Calculated properties

DFT (r2SCAN) run on monoclinic In6AlP2As5 (space group No. 8), neutral In monovacancy (site 4 of 6), supercell size: 42 atoms, reference: pure elements finished: formation energy = 4.52 eV
MACE-MPA-0+D3(BJ) (machine-learned potential) run on monoclinic MgZrTa2O8 (space group No. 3), neutral H in an interstitial position, supercell size: 24 atoms, reference: pure elements finished: formation energy = 0.04 eV